Computed values

| crystal | symmetry | theory | result |
|---|---|---|---|
| triclinic C$_{28}$H$_{18}$Cl$_6$Cu$_2$N$_2$O$_{16}$ | P-1 | r2SCAN+rVV10 | energy above the ground-state hull 271 meV per atom; cohesive energy per atom 5.03 eV per atom; crystal density 2.09 g/cm^3 |
| rhombohedral WS$_2$ | - | r2SCAN+rVV10 | mean W Bader volume 12.7 Å3; mean S Bader volume 20.8 Å3 |
| orthorhombic Y$_3$CSb | Cmcm | r2SCAN meta-GGA | ΔE$_f$ -0.83 eV per atom |
| monoclinic FrNb(PO$_4$)$_2$ | C2/m | r2SCAN with spin–orbit coupling | energy separation of the spin-split valence bands 0.00 meV; valence-band spin-splitting strength α$_v$ 0.00 eV Å; spin-splitting energy ΔE (CB) 0.00 meV; conduction-band spin-splitting constant α 0.00 eV Å |
| orthorhombic YbPtIn$_2$ | Cmcm | r2SCAN meta-GGA | real permittivity ε′ at 633 nm -3.0; imaginary dielectric function ε$_2$(633 nm) 15 |
| RbBiMnSe3 | P21/m | r2SCAN+rVV10 | volume 31.3 Å³/atom |
| trigonal LiGeSbTe$_3$ | P3m1 | r2SCAN+rVV10 | electron effective mass for density of states calculations 1.3 m_e; effective density of states in the conduction band at 300 K 3.7e+19 cm⁻³; gap to the next-higher conduction band 0.02 eV; hole effective mass m$_h$* 0.34 m_e; valence band DOS mass 1.4 m_e; valence band effective density of states N$_v$ at 300 K 4.3e+19 cm⁻³ |
| tetragonal Pt$_4$Cu | I4/m | r2SCAN meta-GGA | shortest Pt–Pt distance 2.70 angstrom; minimum platinum–copper bond distance d$_{min}$ 2.71 angstrom |
| tetragonal Mg$_4$Pt$_5$Al | P4/mmm | r2SCAN meta-GGA | reflectance at 450 nm 58 %; reflectance at 550 nm 58 %; reflectance at 633 nm 63 %; reflectance at 650 nm 63 % |
| monoclinic Mg$_3$Ti$_2$TaN$_6$ | C2/m | r2SCAN meta-GGA | N(E$_F$) with SOC 0.21 per eV per atom; atomization energy per atom with SOC 5.71 eV per atom |
| triclinic C$_{11}$H$_8$Cl$_3$HgN$_3$O | P-1 | r2SCAN+rVV10 | avg. Bader charge (Hg) 0.93 e; avg. Bader charge (C) 0.39 e; avg. Bader charge (O) -1.21 e; avg. Bader charge (N) -1.30 e; avg. Bader charge (H) 0.15 e; avg. Bader charge (Cl) -0.42 e |
| tetragonal Y$_3$In$_4$Ge | I4/mcm | r2SCAN meta-GGA | D(E$_F$) 0.47 per eV per atom |
| tetragonal Sr$_2$Ni$_3$PdGe$_4$ | P-4m2 | r2SCAN meta-GGA | colour parameter L* 78; CIE 1976 a* coordinate 1; b* value 12; CIE 1976 a,b chroma 12 |
| tetragonal Ti$_3$Mn$_2$Pt | P4/mmm | r2SCAN meta-GGA | mean interband ε″ (800–2500 nm) 39 |
| rhombohedral Tl$_3$U$_3$SnS$_8$ | R-3m | HSE06 hybrid DFT | computed E$_g$^dir 0.89 eV |
| hexagonal LaRhAs | P-6m2 | r2SCAN meta-GGA | La 5d PDOS per atom integrated over occupied states 1.9; La 4f PDOS per atom integrated over occupied states 0.2; DOS-weighted average of E − E$_F$ over occupied La 4f states -1.53 eV; Rh 4d PDOS per atom integrated over occupied states 8.4; DOS-weighted average of E − E$_F$ over occupied Rh 4d states -2.13 eV; As 4s PDOS per atom integrated over occupied states 1.5 |